formula & system & theory & remark & average magnitude of C_Q = e²qQ/h for ¹⁷O over the 4 sites with a bonding environment of 3 In and 1 Ga [MHz] \\
\hline
a-InGaZnO (In:Ga:Zn = 3:1:1) & O atom (of those within 4 Å) whose 1s level changes most at an O vacancy holding one H (charge +1) & DFT (r2SCAN) & such values missed their lab check; a learned potential made the glass; some sites include a lasting rearrangement of the glass & 2.13 \\